Calculated properties

## reaction 5 TaF5(g) + 37/8 Si2Cl6(g) + 111/8 H2(g) → Ta5Si3(s) + 25/4 SiF4(g) + 111/4 HCl(g)
r2SCAN+rVV10//rev-vdW-DF2 results
remark: this method missed its lab check, putting depositions too far uphill
reaction energy without zero-point or thermal corrections: 10.27 eV
thermodynamic driving force as ΔG of reaction at 200 °C, each gas at 1 bar: 3.66 eV
thermodynamic driving force as ΔG of reaction at 300 °C, each gas at 1 bar: 2.28 eV
thermodynamic driving force as ΔG of reaction at 400 °C, each gas at 1 bar: 0.92 eV

## bare Si₀.₅Ge₀.₅(100) in the p(2×2) buckled-dimer reconstruction, reaction GeCl4 → GeCl3* + Cl*, surface cell area 1.22 nm², p = 10 Pa
transition-state theory on HSE06-D3(BJ)//r2SCAN+rVV10 results
remark: r2SCAN+rVV10 missed its lab check on sticking probabilities; a lower path may exist; one random arrangement of the alloy
Arrhenius activation energy for reaction from the adsorbed state (250 °C): 0.23 eV
log10[k(250 °C)/s⁻¹] for the adsorbed precursor state reacting: 10.1
log10(k_rev/s⁻¹) at 250 °C: -14.6
log10 of the probability of reaction per gas-surface collision at 250 °C: -0.4

## formation of cyclo[CCHCHCHCH]* and CO* from cyclo[C(CO)CHCHCHCH]* on the Rh(211) facet
optB88-vdW//rev-vdW-DF2 results
remark: not checked against measurements
reaction energy at infinite separation of the adsorbed species: -0.62 eV

## amorphous InGaZnO₄, O atom (bonded to 1 In, 1 Ga and 2 Zn; 2.85 Å from the defect) at interstitial H (charge -1; as a hydroxyl; nearest metals Zn at 2.4 Å, Zn at 2.5 Å, In at 2.6 Å, Zn at 3.0 Å and Ga at 3.4 Å)
r2SCAN results
remark: not checked against measurements; a learned potential made the glass; metals trap two of the electrons, and in HSE06 such forms are almost never as stable as charge +1; without the cell's charged background, about 0.2 eV higher per unit of positive charge; with the core hole its sign may differ
initial-state contribution to the O 1s binding energy shift from the average over O atoms in the defect-free film: 0.15 eV
ΔEB(O 1s, initial state) with respect to the same site in the defect-free cell: -0.44 eV

## Al(C₂H₅)₂(CH₃O) adsorbed on the Al-terminated Al₃Ta(110) surface
detailed balance with unit sticking on rev-vdW-DF2 results
remark: this method missed its lab check on binding energies; some starts fell apart, so it may be short-lived
common logarithm of the desorption rate coefficient k_des in s⁻¹ at 200 °C: -3.1
common logarithm of the desorption rate coefficient k_des in s⁻¹ at 300 °C: 0.8
common logarithm of the desorption rate coefficient k_des in s⁻¹ at 400 °C: 3.4

## initially bare rutile TiO2(110), after adsorbing 0.9 HCl per nm², 1.15 nm² cell
r2SCAN+rVV10 results
remark: from a provisional projection; sensitive to the slab's thickness
mean ICOHP per H-O bond, added H with 1 O neighbors: -9.23 eV
mean H-O bond order (ICOBI) for added H bonded to 1 O: 0.75

## the reaction H2* → 2 H* on Al-terminated θ-CuAl2(001) precovered with 15.7 Al per nm², 1.46 nm² cell
optB88-vdW//rev-vdW-DF2 results
remark: not checked against measurements; a stray imaginary mode, so a lower structure may lie near
reaction energy at infinite separation of the adsorbed species: -0.17 eV

## m-HfO₂, P at the Hf position (P_Hf), charge 0, spin 1/2, about C1 symmetry, nucleus: O with 3 Hf at 2.09 to 2.16 Å, 2.65 Å from the atom with the most spin
r2SCAN on HSE06 geometries results
remark: this charge is never the stable one; in a test radical the isotropic part was over 25% off the all-electron value
a_iso(¹⁷O): -18.2 MHz
¹⁷O anisotropic HFCC A_aniso (A∥ = A_iso + 2A_aniso): -6.61 MHz

## Sr:HfO₂ in the non-polar Pbcn phase, with Sr on 3.12% of cation sites and compensating V_O on 1.56% of O sites, unstressed, disorder represented by a single Hf₃₁SrO₆₃ quasirandom cell
r2SCAN results
remark: not checked against measurements
energy referenced to the polar Pca21 structure: 38.9 meV per formula unit

## gaseous TaCl3Br2, name: dibromotrichlorotantalum
PBE0-D3(BJ)//ωB97X-D3(BJ) results
remark: not checked against measurements
VIE: 10.34 eV
first adiabatic ionization energy (cation relaxes to a rearranged structure): 9.37 eV
electron affinity at the fixed neutral geometry: 2.34 eV
EA_adiab: 2.59 eV
anion vertical detachment energy: 2.83 eV

## a-AlN, reaction Al-N + HBr → Al-Br + H-N of one molecule with one Al-N bond, min. found across such bonds
r2SCAN on r2SCAN+rVV10 geometries results
remark: the same calculation in r2SCAN+rVV10 missed its lab check on reaction energies; a learned potential made the glass; the search is unsure in glasses with a metal; the attacked bond doesn't fully break
ΔEr with respect to the isolated gas molecule and the empty glass host (exothermic if < 0): -0.39 eV

## intermediate of the gas-phase ligand exchange RuCp2 + AlCl3 → RuCpCl + AlCpCl2, on the singlet surface, new bonds made with the old ones still present
PBE0-D3(BJ)//ωB97X-D3(BJ) results
remark: not checked against measurements
ΔH(298 K) relative to separated reactants: 62.9 kJ mol⁻¹

## β-Si₃N₄, O–P defect pair (O_N–P_Si), lowest formation energy configuration for each q
r2SCAN results
remark: not checked against measurements
(0/2-) defect level above the top of the valence band: 3.85 eV
dε(0/-2)/dP, referenced to the VBM: 17 meV/GPa
pressure coefficient of EC − ε(0/-2): -2 meV/GPa

## aqueous-phase ligand substitution step [Ni(H₂O)₆]²⁺ + C₅H₅N ⇄ [Ni(C₅H₅N)(H₂O)₅]²⁺ + H₂O, ligand, in any protonation state: pyridine
ωB97M-V/SMD//B3LYP-D4 with 12 explicit outer waters results
remark: this method missed its lab check; the method's mean absolute error on like measurements is 1.8 log units
log K for binding at 25 °C: 6.0
ΔrG° at 25 °C: -34.5 kJ mol⁻¹

## TiB₂ (P6/mmm, #191), Si at the Ti position (Si_Ti)
r2SCAN results
partial charge on silicon from Bader analysis: 1.48 e
magnetic moment on the Si atom: 0.0 Bohr magnetons
trace of the relaxation volume tensor: -2.2 Å3
minimum Si-B distance: 2.37 Å
minimum Si-Ti distance: 3.01 Å

## gaseous CHI, name: iodomethylene
B2GP-PLYP-D3(BJ)//ωB97X-D3(BJ) results
remark: a ground state's spin is unsure
E(triplet) − E(singlet): 0.02 eV

## polar orthorhombic (Pca21) HfO₂ with La on 6.25% of the cation sites and Ta on 6.25% of the cation sites, fully relaxed at zero stress, one Hf₂₈La₂Ta₂O₆₄ special quasirandom structure, uniform switching path that exchanges the polar and spacer layers
r2SCAN+rVV10 results
remark: another path to the same state is lower
transition-state volume per cation: 35.79 Å3
theoretical band gap Eg (at the transition state): 4.55 eV

## 4H-SiC, Cl–vacancy defect pair (Cl_C–Va_Si), 4H polytype, charge +2, spin 3/2, on the hexagonal site of Si and the quasi-cubic site of C, about Cs symmetry, nucleus: Si with 4 C at 1.84 to 1.90 Å, 1.84 Å from the atom with the most spin
HSE06 results
remark: a state with opposed spins is lower; the ground state is unsure; the isotropic part lacks core polarization
²⁹Si A-tensor principal component of least magnitude: 11.2 MHz
intermediate-magnitude principal value of the ²⁹Si hyperfine tensor: 11.8 MHz
silicon-29 hyperfine interaction along the principal axis of strongest coupling: 12.3 MHz

## otherwise H-passivated Ge(110) surface, reaction NH3(g) → NH2* + H* (dissociative adsorption) at two bonded surface atoms (bare Ge and bare Ge), slab model with a 1.36 nm² lateral cell
rev-vdW-DF2//r2SCAN+rVV10 results
remark: not checked against measurements
precursor-state adsorption energy before reaction (negative = bound): -1.02 eV
reaction energy relative to the separated reactants: -0.80 eV

## DB_Si (Ge2O back-bond configuration) near the Si₀.₇₅Ge₀.₂₅(001)/SiO₂/HfO₂ interface (Si₀.₇₅Ge₀.₂₅ at the in-plane lattice constant of Si), 0.4 Å into the Si0.75Ge0.25 from interface 4, the lower (001) face of Si0.75Ge0.25 against SiO2, total charge 0, reaction: among the atoms of Si-H + HCl, a step that breaks Si-H, O-H and Hf-Cl and forms Si-Cl and H-H
HSE06 results
remark: one path at one site in one model; a more direct path may be much lower; the products have a lower arrangement; not checked against measurements
backward barrier: 1.10 eV

## VSi₂(10-10) surface (P6₂22, #180), outer planes as cut: V/Si2/Si/V2 at depths of 0.0/0.6/1.3/2.0 Å
optB88-vdW//rev-vdW-DF2 results
remark: not checked against measurements
γ_surf (at mid-range chemical potentials): 2.47 J m-2

## gaseous GeCl(OEt), name: chloro(ethoxo)germanium
ωB97M-V//ωB97X-D3(BJ) results
remark: not checked against measurements
VIE: 10.22 eV
adiabatic ionization potential: 9.55 eV
electron affinity at the fixed neutral geometry: 0.40 eV
EA_adiab: 0.77 eV
anion vertical detachment energy: 1.19 eV

## a-In-Ga-O (cation ratio In:Ga = 1:2), Ga atom (neighbours O at 1.84, 1.94, 1.95 and 1.97 Å; nearest metal Ga at 2.68 Å; 1.86 Å from the defect) at an O vacancy (charge +1; the missing O was bonded to 3 Ga; nearest metals Ga at 1.6 Å, Ga at 1.9 Å, Ga at 2.2 Å, In at 3.2 Å and Ga at 3.7 Å)
LAK on r2SCAN geometries results
remark: a learned potential made the glass; this form is never the stable one in HSE06
integrated s spin density within the atom's PAW sphere: 0.036 electrons
α minus β p-electron population in the atom's PAW sphere: 0.048 electrons
d spin density integrated over the atom's PAW sphere: 0.016 electrons

## HfF₄(100) slab, reaction HfCl* + F* + SiCl4(g) → HfCl2* + SiFCl3(g) at a top Hf atom (originally bonded to 6 F), periodic surface cell, 1.52 nm² in area
r2SCAN+rVV10 results
remark: not checked against measurements; a state may be metastable
reaction energy of ligand uptake: -0.18 eV